Calculated properties

| compound | case | theory | result |
|---|---|---|---|
| gas-phase abstraction Rh(MeCp)(chd) + F → Rh(cyclo[CH2CHCHCHCHCH])(MeCp) + HF | chd: 1,3-cyclohexadiene | ωB97M-V//ωB97X-D3(BJ) | Eckart tunneling coefficient of the highest-lying transition state at 100 °C 1; Eckart tunneling coefficient of the highest-lying transition state at 200 °C 1; Eckart tunneling coefficient of the highest-lying transition state at 300 °C 1; Eckart tunneling coefficient of the highest-lying transition state at 400 °C 1 |
| homogeneous gas-phase protolytic reaction between SiH$_2$(CH$_3$)$_2$ and H$_2$ producing SiH$_3$CH$_3$ and CH$_4$ | - | ωB97M-V//ωB97X-D3(BJ) | Eckart tunneling coefficient of the highest-lying transition state at 100 °C 14; Eckart tunneling coefficient of the highest-lying transition state at 200 °C 3.5; Eckart tunneling coefficient of the highest-lying transition state at 300 °C 2.2; Eckart tunneling coefficient of the highest-lying transition state at 400 °C 1.7 |
| gas-phase abstraction by NH$_2$ from Cu(N,N'-dimethylacetamidinate), giving Cu(CH$_3$NC(CH$_2$)NCH$_3$) + NH$_3$ | Me-amd: N,N'-dimethylacetamidinate | ωB97M-V//ωB97X-D3(BJ) | Eckart tunneling coefficient of the highest-lying transition state at 100 °C 1; Eckart tunneling coefficient of the highest-lying transition state at 200 °C 1; Eckart tunneling coefficient of the highest-lying transition state at 300 °C 1; Eckart tunneling coefficient of the highest-lying transition state at 400 °C 1 |
| homogeneous gas-phase protolytic reaction between WO(CH$_3$O)F$_3$ and CH$_3$OH producing WO(CH$_3$O)$_2$F$_2$ and HF | - | ωB97M-V//ωB97X-D3(BJ) | Eckart tunneling coefficient of the highest-lying transition state at 100 °C 1; Eckart tunneling coefficient of the highest-lying transition state at 200 °C 1; Eckart tunneling coefficient of the highest-lying transition state at 300 °C 1; Eckart tunneling coefficient of the highest-lying transition state at 400 °C 1 |
| homogeneous gas-phase protolytic reaction between SiBr$_3$OCH$_3$ and CH$_3$OH producing SiBr$_2$(OCH$_3$)$_2$ and HBr | - | ωB97M-V//ωB97X-D3(BJ) | Eckart tunneling coefficient of the highest-lying transition state at 100 °C 1; Eckart tunneling coefficient of the highest-lying transition state at 200 °C 1; Eckart tunneling coefficient of the highest-lying transition state at 300 °C 1; Eckart tunneling coefficient of the highest-lying transition state at 400 °C 1 |
| gas-phase ligand exchange SiH$_2$Cl$_2$ + SiH$_4$ → 2 SiH$_3$Cl | - | ωB97M-V//ωB97X-D3(BJ) | Eckart tunneling coefficient of the highest-lying transition state at 100 °C 1; Eckart tunneling coefficient of the highest-lying transition state at 200 °C 1; Eckart tunneling coefficient of the highest-lying transition state at 300 °C 1; Eckart tunneling coefficient of the highest-lying transition state at 400 °C 1 |
| the gas-phase reaction Mo(CO)5 + Si(OH)3(Si(OH)3) → Mo(Si(OH)3)2(CO)5 | second reactant: a molecular model of an oxygen vacancy, which is an Si-Si bond; surface modeled: silica | ωB97M-V//ωB97X-D3(BJ) (ωB97X-V for some structures) | Eckart tunneling coefficient of the highest-lying transition state at 100 °C 1; Eckart tunneling coefficient of the highest-lying transition state at 200 °C 1; Eckart tunneling coefficient of the highest-lying transition state at 300 °C 1; Eckart tunneling coefficient of the highest-lying transition state at 400 °C 1 |
| the gas-phase abstraction SiCl(CH3)3 + Br → SiCl(CH2)(CH3)2 + HBr | - | ωB97M-V//ωB97X-D3(BJ) | Eckart tunneling coefficient of the highest-lying transition state at 100 °C 1; Eckart tunneling coefficient of the highest-lying transition state at 200 °C 1; Eckart tunneling coefficient of the highest-lying transition state at 300 °C 1; Eckart tunneling coefficient of the highest-lying transition state at 400 °C 1 |
| gas-phase ligand exchange Rh(Me-amd)(CO)2 + Si2H6 → RhH(CO)2 + CH3NC(CH3)N(CH3)SiH2SiH3 | Me-amd: N,N'-dimethylacetamidinate | ωB97M-V//ωB97X-D3(BJ) | Eckart tunneling coefficient of the highest-lying transition state at 100 °C 1; Eckart tunneling coefficient of the highest-lying transition state at 200 °C 1; Eckart tunneling coefficient of the highest-lying transition state at 300 °C 1; Eckart tunneling coefficient of the highest-lying transition state at 400 °C 1 |
| the gas-phase protolysis Pt(CH3)2(cod) + CH3CH2OH → Pt(CH3CH2O)(CH3)(cod) + CH4 | cod: 1,5-cyclooctadiene | ωB97M-V//ωB97X-D3(BJ) | Eckart tunneling coefficient of the highest-lying transition state at 100 °C 4.6; Eckart tunneling coefficient of the highest-lying transition state at 200 °C 2.3; Eckart tunneling coefficient of the highest-lying transition state at 300 °C 1.7; Eckart tunneling coefficient of the highest-lying transition state at 400 °C 1.5 |
| gas-phase silylation of the 1,5-cyclooctadiene complex Pt(CH$_3$)$_2$(cod) with SiH$_2$Cl$_2$ to Pt(SiHCl$_2$)(CH$_3$)(cod) + CH$_4$ | cod: 1,5-cyclooctadiene | ωB97M-V//ωB97X-D3(BJ) | Eckart tunneling coefficient of the highest-lying transition state at 100 °C 1; Eckart tunneling coefficient of the highest-lying transition state at 200 °C 1; Eckart tunneling coefficient of the highest-lying transition state at 300 °C 1; Eckart tunneling coefficient of the highest-lying transition state at 400 °C 1 |
| the gas-phase protolysis InCp + N2H4 → In(NH2NH) + CpH | - | ωB97M-V//ωB97X-D3(BJ) | Eckart tunneling coefficient of the highest-lying transition state at 100 °C 1; Eckart tunneling coefficient of the highest-lying transition state at 200 °C 1; Eckart tunneling coefficient of the highest-lying transition state at 300 °C 1; Eckart tunneling coefficient of the highest-lying transition state at 400 °C 1 |
| exchange reaction RhCl(PF3)2(g) + SiH(CH3)3(g) → RhH(PF3)2(g) + SiCl(CH3)3(g) | - | ωB97M-V//ωB97X-D3(BJ) | Eckart tunneling coefficient of the highest-lying transition state at 100 °C 1; Eckart tunneling coefficient of the highest-lying transition state at 200 °C 1; Eckart tunneling coefficient of the highest-lying transition state at 300 °C 1; Eckart tunneling coefficient of the highest-lying transition state at 400 °C 1 |
| homogeneous gas reaction in which MoO$_2$F$_2$ and SiH$_2$I$_2$ swap ligands to yield MoO$_2$FI and SiH$_2$FI | - | ωB97M-V//ωB97X-D3(BJ) | Eckart tunneling coefficient of the highest-lying transition state at 100 °C 1; Eckart tunneling coefficient of the highest-lying transition state at 200 °C 1; Eckart tunneling coefficient of the highest-lying transition state at 300 °C 1; Eckart tunneling coefficient of the highest-lying transition state at 400 °C 1 |
| gas-phase oxygen transfer Ir(acac)(cod) + N2O → IrO(acac)(cod) + N2 | acac: acetylacetonate, cod: 1,5-cyclooctadiene | ωB97M-V//ωB97X-D3(BJ) | κ$_{Eckart}$ at 100 °C for the highest TS on the triplet path 1.2; κ$_{Eckart}$ at 200 °C for the highest TS on the triplet path 1.1; κ$_{Eckart}$ at 300 °C for the highest TS on the triplet path 1.1; κ$_{Eckart}$ at 400 °C for the highest TS on the triplet path 1 |
| gas-phase Co(acac)2 + HI → Co(acac)I + Hacac | Hacac: acetylacetone (enol), acac: acetylacetonate | ωB97M-V//ωB97X-D3(BJ) | Eckart tunneling coefficient of the highest-lying transition state at 100 °C 1; Eckart tunneling coefficient of the highest-lying transition state at 200 °C 1; Eckart tunneling coefficient of the highest-lying transition state at 300 °C 1; Eckart tunneling coefficient of the highest-lying transition state at 400 °C 1 |
| gas-phase reaction between SiCl$_4$ and GeH$_2$ yielding the insertion product GeH$_2$ClSiCl$_3$ | - | ωB97M-V//ωB97X-D3(BJ) | Eckart tunneling coefficient of the highest-lying transition state at 100 °C 1; Eckart tunneling coefficient of the highest-lying transition state at 200 °C 1; Eckart tunneling coefficient of the highest-lying transition state at 300 °C 1; Eckart tunneling coefficient of the highest-lying transition state at 400 °C 1 |
| gas-phase reaction between BBr$_3$ and SiF$_2$ yielding the insertion product BBr$_2$SiBrF$_2$ | - | ωB97M-V//ωB97X-D3(BJ) | Eckart tunneling coefficient of the highest-lying transition state at 100 °C 1; Eckart tunneling coefficient of the highest-lying transition state at 200 °C 1; Eckart tunneling coefficient of the highest-lying transition state at 300 °C 1; Eckart tunneling coefficient of the highest-lying transition state at 400 °C 1 |
| homogeneous gas-phase protolytic reaction between MoH$_3$Cl and H$_2$ producing MoH$_4$ and HCl | - | ωB97M-V//ωB97X-D3(BJ) | Eckart tunneling coefficient of the highest-lying transition state at 100 °C 1; Eckart tunneling coefficient of the highest-lying transition state at 200 °C 1; Eckart tunneling coefficient of the highest-lying transition state at 300 °C 1; Eckart tunneling coefficient of the highest-lying transition state at 400 °C 1 |
| gas-phase reaction Co(acac)2 + NH$_2$ → Co(CH$_3$C(O)CHC(CH$_2$)O)(acac) + NH$_3$ | acac: acetylacetonate | ωB97M-V//ωB97X-D3(BJ) | Eckart tunneling coefficient of the highest-lying transition state at 100 °C 8; Eckart tunneling coefficient of the highest-lying transition state at 200 °C 3.5; Eckart tunneling coefficient of the highest-lying transition state at 300 °C 2.4; Eckart tunneling coefficient of the highest-lying transition state at 400 °C 1.9 |
| gas-phase oxidative addition Rh(MeC(NMe)2)(CO) + CH$_3$CH$_2$I → Rh(MeC(NMe)2)(C$_2$H$_5$)I(CO) | Me-amd: N,N'-dimethylacetamidinate | ωB97M-V//ωB97X-D3(BJ) | Eckart tunneling coefficient of the highest-lying transition state at 100 °C 1; Eckart tunneling coefficient of the highest-lying transition state at 200 °C 1; Eckart tunneling coefficient of the highest-lying transition state at 300 °C 1; Eckart tunneling coefficient of the highest-lying transition state at 400 °C 1 |
| the gas-phase oxidative addition Pt(CH3)2(cod) + CH3CH2I → Pt(C2H5)(CH3)2(cod)I | cod: 1,5-cyclooctadiene | ωB97M-V//ωB97X-D3(BJ) | Eckart tunneling coefficient of the highest-lying transition state at 100 °C 1.1; Eckart tunneling coefficient of the highest-lying transition state at 200 °C 1; Eckart tunneling coefficient of the highest-lying transition state at 300 °C 1; Eckart tunneling coefficient of the highest-lying transition state at 400 °C 1 |
| gas-phase abstraction reaction of Ti(CH$_3$)Cl$_3$ with CH$_3$ to give Ti(CH$_2$)Cl$_3$ and CH$_4$ | - | ωB97M-V//ωB97X-D3(BJ) | Eckart tunneling coefficient of the highest-lying transition state at 100 °C 5.9; Eckart tunneling coefficient of the highest-lying transition state at 200 °C 2.9; Eckart tunneling coefficient of the highest-lying transition state at 300 °C 2; Eckart tunneling coefficient of the highest-lying transition state at 400 °C 1.7 |
| gas-phase oxidative addition Mo(EtCp)2 + CH3OH → MoH(CH3O)(EtCp)2 | - | ωB97M-V//ωB97X-D3(BJ) | Eckart tunnelling factor κ for the highest singlet-path TS at 100 °C 3.7; Eckart tunnelling factor κ for the highest singlet-path TS at 200 °C 2.2; Eckart tunnelling factor κ for the highest singlet-path TS at 300 °C 1.7; Eckart tunnelling factor κ for the highest singlet-path TS at 400 °C 1.4 |